| Crystal | Symmetry | Case | Method | Remark | Result |
|---|---|---|---|---|---|
| monoclinic ZrO2 | - | vacancy-gallium pair (V_O–Ga_Zr), charge -2, spin 1/2, on the O site with 3 Zr at a mean 2.09 Å, about C1 symmetry, nucleus: Ga with 2 O at 1.93 to 2.14 Å, part of the defect, 2.99 Å from the atom with the most spin | PBEsol on HSE06 geometries | - | ⁶⁹Ga quadrupolar coupling constant CQ -45.6 MHz; atomic spin population (Voronoi partitioning) 0.059 electrons |
| wurtzite GaN | P63mc | Mn on Ga's site next to interstitial Li, charge +1, spin 2, about C1 symmetry, nucleus: Ga with 4 N at 1.93 to 1.96 Å, 3.01 Å from the atom with the most spin | r2SCAN on HSE06 geometries | the sign means little, as η is near 1 | ⁶⁹Ga quadrupolar coupling constant CQ -7.30 MHz |